Computed values

Q: What does SevenNet-0 (machine-learned potential) give for CaSn2 (R-3m)?
A: The V/N is 31.5 A^3/atom.

Task: estimate the r2SCAN result for Sc2As (P4/nmm, no. 129).
Answer: V/N 19.9 A^3/atom

Q: What does PET-OMat-S (machine-learned potential) give for Hf2Zr2VN5 (C2/m, no. 12)?
A: The V/N is 11.4 A^3/atom.

Q: What does SCAN+rVV10 give for HfTaNbWSi2 (Cm, no. 8)?
A: The V/N is 15.9 A^3/atom.

Q: What does PBEsol give for ordered ZnS0.2Se0.4Te0.4 (Cm, no. 8)?
A: The V/N is 23.8 A^3/atom.

Q: What does LDA give for SnPb2O4 (P1, no. 1)?
A: The V/N is 16.7 A^3/atom.

Q: What does PBEsol give for Ni4CuAuAl10 (C2)?
A: The V/N is 13.6 A^3/atom.

Task: estimate the r2SCAN result for Ca2AgPdZn (C2/c).
Answer: V/N 22.4 A^3/atom